β-Si3N4(0001) with 6.0 OH and 6.0 NH per nm², etch step (*N)2(*NH)SiF + HF(g) → (*N)2SiF2···*NH2 (HF adding across the Si-N back bond (to *NH)), 1.50 nm² cell / HSE06-D3(BJ)//r²SCAN+rVV10 with a ωB97M-V cluster correction (remark: r2SCAN+rVV10 missed its lab check on barriers; the surface is metastable, as it has a lower form) / activation energy from the adsorbed state 1.20 eV / transition-state energy relative to the separated reactants 0.82 eV / reverse activation barrier 0.44 eV
La₂O₃ in non-crystalline form, reaction La-O + HF → La-F + H-O of one molecule with one La-O bond, at one 2.39 Å bond selected for low transition-state and product energies, attacked La coordinated by 6 O, leaving O by 3 La, La–O–La angles of 105° and 106° to the breaking bond / r²SCAN+rVV10 (remark: this method missed its lab check on reaction energies; a learned potential made the glass; other bonds change too; the search is unsure in glasses with a metal; the molecule falls apart with no barrier; the attacked bond doesn't fully break) / E(product) − E(empty glass) − E(free molecule) -3.21 eV
an extra Al atom in amorphous SiOCN with 11% H, charge +3, Fermi level at mid-gap, mean over cells' lowest sites / r2SCAN meta-GGA (remark: not checked against measurements; the glass is a bond-switching model; the glass settled further in some cells) / formation energy in the Al-rich limit (bulk Al reference) 4.49 eV / E_sol vs. isolated Al atom 0.90 eV
vacant O site in amorphous In–Ga–Zn oxide (In:Ga:Zn = 1:3:6), structure 8, 154 atoms per cell, E_F = E_C, μ = ½E(O₂) / HSE06 (relaxed in HSE06) (remark: a learned potential made the glass; not checked against measurements) / combined formation (lowest) and long-range migration energy, E_f + E_b, in the +2 charge state 3.69 eV